AlH(CH3) adsorbed on Al-terminated θ-CuAl2(001) precovered with 1.1 iPr-amd per nm², 1.83 nm² cell, iPr-amd: N,N'-diisopropylacetamidinate | rev-vdW-DF2 (remark: this method missed its lab check on clean surfaces; the clean surface's cell may differ in width) | coverage-induced change in adsorption energy from the clean surface (positive if weaker) 0.05 eV